First-principles data

We ran r²SCAN+rVV10 on Li5GeN3 (C2221) and found that its energy of formation is -0.63 eV/atom.
We ran r²SCAN+U on Ra5Ni5F29 (No. 1) and found that its energy of formation is -2.69 eV/atom.
When Th7Ni3 (No. 186) is calculated with DFT (PBE), the energy of formation is -0.28 eV/atom.
We ran DFT (PBE) on OsAlSi (No. 198) and found that its energy of formation is -0.18 eV/atom.
We ran r²SCAN+U on AgFeO2 (I-42d) and found that its energy of formation is -1.08 eV/atom.
When K2Ge4O9 (No. 176) is calculated with DFT (r2SCAN), the energy of formation is -1.91 eV/atom.
When LiLaOSe (No. 129) is calculated with r²SCANh, the energy of formation is -2.73 eV/atom.
When Sr2Yb7As6 (R-3) is calculated with DFT (PBE), the energy of formation is -1.08 eV/atom.
We ran DFT (r2SCAN) on SrCo3B2 (No. 191) and found that its energy of formation is -0.05 eV/atom.
When monoclinic yttrium oxyhydroxide is calculated with DFT (PBE), the energy of formation is -2.65 eV/atom.
When LiPtGa2 (Fm-3m) is calculated with DFT (PBE), the energy of formation is -0.61 eV/atom.
We ran r²SCAN0 on Al4B6O15 (No. 146) and found that its energy of formation is -2.95 eV/atom.
When Hf2TaN2 (No. 160) is calculated with DFT (r2SCAN), the energy of formation is -1.46 eV/atom.
When Sc2TiNi3Si3 (Amm2) is calculated with DFT (PBE), the energy of formation is -0.83 eV/atom.
When CuTaO3 (R-3c) is calculated with r²SCAN+rVV10, the energy of formation is -2.28 eV/atom.
When Sr3CrN3 (P63/m) is calculated with DFT (r2SCAN), the energy of formation is -0.98 eV/atom.